Computed values

* BaGeSi (space group Pmn2₁): r²SCAN bulk modulus 33 GPa
* lead(II) fluoride (PbF₂) (space group Fm-3m): DD-r2SCANH with spin-orbit coupling excess of the least direct gap over the band gap by DD-r2SCANH 0.13 eV
* FeAl₂N₃ (space group I-4m2): r2SCAN, at 300 K with vibrations volume at 300 K with vibrations by r2SCAN 10.76 Å³ per atom
* SnMoO₄ (space group I4₁/a): r²SCAN net magnetic moment 0.00 μB per atom
* BaTlBi (space group P3m1), temperature: 300, bands: hse06, carriers: holes, doping: 19: strained cells' levels (r2SCAN, without spin-orbit coupling) holes' deformation potential 1.1 eV
* Bi3Ni2MnO3(PO4)3 (space group P-1): r2SCAN+U density 6.22 g/cm³, energy above competing phases 3 meV/atom
* SnGe₂O₆ (space group P4₂/mnm): HSE06 calculated band gap 3.21 eV
* AsTe₂ (space group P-3m1): r2SCAN+rVV10 (remark: with spin-orbit coupling) energy above competing phases 31 meV/atom
* Sc6ZrTe9 (space group P-31m), wavelength: 633, thickness: 10: r²SCAN mean absorption of a small sphere in water from 400 to 700 nm 10.3 μm² per μm³, mean absorption of a small sphere in water from 700 to 1350 nm 13.7 μm² per μm³, mean ε2 of the transitions between bands from 800 to 2500 nm 7.6
* germania (GeO₂) (space group I4₁/amd): r²SCAN net magnetic moment 0.00 μB per atom
* AgCuInGaTe4 (space group I-4), temperature: 900, bands: hse06, carriers: holes, doping: 19: perturbation theory (r2SCAN) electronic permittivity, as AMSET was given it 10.9
* majindeite (Mg₂Mo₃O₈): r²SCAN density 5.42 g/cm³, energy above competing phases -57 meV/atom, cohesive energy 5.74 eV/atom